First-principles data

triclinic gallium vanadate(01-1) surface (#2) by DFT-r2SCAN => adsorption energy of H2O on a metal or metalloid ion -1.43 eV, adsorption energy of NH3 on a metal or metalloid ion -1.70 eV, adsorption energy of H2O on a metal or metalloid ion less that of NH3 0.28 eV
Ti4Ta2O13 (C2/m), (001) surface, on: cation by DFT-r2SCAN => adsorption energy of H2O on a metal or metalloid ion -0.64 eV, adsorption energy of NH3 on a metal or metalloid ion -0.79 eV, adsorption energy of H2O on a metal or metalloid ion less that of NH3 0.15 eV